{"formula": "orthorhombic BiHg2Ca2Na2K2SbAs2", "sg": "Pmn21", "xc": "r²SCAN", "formation enthalpy [eV/atom]": -0.70}
{"formula": "orthorhombic CuLa2SbSe4S", "sg": "Pnma", "xc": "r²SCAN+rVV10", "formation enthalpy [eV/atom]": -1.42}
{"formula": "orthorhombic CsRbHfWO9B2", "sg": "Pna21", "xc": "r²SCAN", "formation enthalpy [eV/atom]": -2.68}
{"formula": "tetragonal Al2Rh2Ru2TiZr", "sg": "P-4m2", "xc": "HSE", "formation enthalpy [eV/atom]": -1.19}
{"formula": "CoGa", "sg": "P-31m", "xc": "r²SCAN", "formation enthalpy [eV/atom]": -0.16, "expt.": "CoGa (B2, Pm-3m): formation enthalpy = -71 kJ/mol"}
{"formula": "orthorhombic SnZnO2", "sg": "Pnnm", "xc": "r²SCAN+rVV10", "formation enthalpy [eV/atom]": -1.48}
{"formula": "monoclinic TiCu2Gd2PrLaO10", "sg": "P21", "xc": "r²SCAN+U", "formation enthalpy [eV/atom]": -3.03}
{"formula": "tetragonal Sn2Y5Te5", "sg": "I4/mmm", "xc": "GGA-PBEsol", "formation enthalpy [eV/atom]": -1.24}